First-principles data

[PET-OMat-S (machine-learned potential)] Ir3Co4 (R3m): heat of formation = 0.07 eV/atom
[optPBE-vdW] Mn3FeZn2Al2 (Fmmm): heat of formation = -0.11 eV/atom